Calculated properties

compound & case & theory & remark & change in E$_{ads}$ with respect to the pristine surface (positive = less strongly bound) [eV] \\
\hline
MoCl4 adsorbed on Mo(110) precovered with 5.3 Cl per nm² & 1.12 nm² cell & r2SCAN+rVV10//rev-vdW-DF2 & the same calculation in rev-vdW-DF2 missed its lab check on clean surfaces; the layer rearranges into a higher form than its reference, and a lower one may exist; it may split as it lands; an adsorbed state may be short-lived & 1.43 \\
NH2NH adsorbed on Ru(0001) precovered with 1.3 dmbd per nm² & 1.59 nm² cell, dmbd: 2,3-dimethylbutadiene & RPBE//rev-vdW-DF2 & the same calculation in rev-vdW-DF2 missed its lab check on clean surfaces; the clean surface's cell may differ in width & 0.26 \\
adsorbed TiBr$_{4}$ on the silicon-terminated (111) surface of C54-phase TiSi$_{2}$ already bearing 10.3 chlorine adatoms per square nanometer & slab cell with a surface area of 1.36 nm² & rev-vdW-DF2 & this method missed its lab check on clean surfaces; the surface itself rearranges; the layer rearranges into a lower form than its reference; it may split as it lands; an adsorbed state may be short-lived; the layer has a lower arrangement that the search missed; may include a further rebuilding of the surface; it binds differently on the clean surface & 0.59 \\
atomic H adsorbed on Ir(211) precovered with 5.5 H per nm² & 1.82 nm² cell & optB88-vdW//rev-vdW-DF2 & the same calculation in rev-vdW-DF2 missed its lab check on clean surfaces; the clean surface's cell may differ in width & 0.34 \\
N2 adsorbed on Co/Si-terminated CoSi(100) precovered with 9.4 SiCl per nm² & 1.17 nm² cell & rev-vdW-DF2 & this method missed its lab check on clean surfaces; it binds differently on the clean surface & 0.90 \\
MoF$_{6}$ on Si-terminated tetragonal MoSi$_{2}$(112) at an initial Si adatom coverage of 16.9 × 10¹⁴ cm⁻² & slab cell with a surface area of 1.24 nm² & RPBE//rev-vdW-DF2 & the same calculation in rev-vdW-DF2 missed its lab check on clean surfaces; the layer rearranges into a lower form than its reference; a ligand has nearly left the adsorbed molecule; the layer has a lower arrangement that the search missed & 0.12 \\
Si$_{2}$H$_{6}$ adsorbed on the Si-precovered (2.6 nm⁻²), Ni/Si-terminated (111) surface of NiSi & slab cell with a surface area of 1.16 nm² & optB88-vdW//rev-vdW-DF2 & the same calculation in rev-vdW-DF2 missed its lab check on clean surfaces; an adsorbed state may be short-lived; it binds differently on the clean surface & -0.17 \\
CH$_{3}$C(O)CHC(CH$_{2}$)O on Rh(111) with 2.5 preadsorbed I atoms per nm² & slab cell with a surface area of 1.57 nm² & optB88-vdW//rev-vdW-DF2 & the same calculation in rev-vdW-DF2 missed its lab check on clean surfaces; the clean surface's cell may differ in width & -0.01 \\